Calculated properties

B1 magnesium oxide, Rh dopant on a Mg site, charge 0, spin 1/2, about D4h symmetry; r²SCAN on HSE06 geometries; total spin population on the Mg atoms 0.01 electrons; total spin population on the O atoms 0.21 electrons; total spin population on the Rh atoms 0.78 electrons